Computed values

- MgAs2O6 [P-31m]: HSE06 computed minimum direct band gap 5.62 eV, computed energy gap including spin-orbit interaction 5.47 eV, theoretical density 5.02 g/cc, formation energy ΔEcp relative to the most competing phases -38 meV per atom
- lead metatantalate [R3̄m, #166]: r2SCANh computed minimum direct band gap 4.52 eV, computed energy gap including spin-orbit interaction 4.28 eV, theoretical density 9.11 g/cc, formation energy ΔEcp relative to the most competing phases -3 meV per atom